First-principles data

HfWSi4 [C2/m, monoclinic] by DFT (LDA) -> E_form -0.44 eV/atom
Al4Se3S [P3m1, trigonal] by PBE+D3 -> E_form -0.76 eV/atom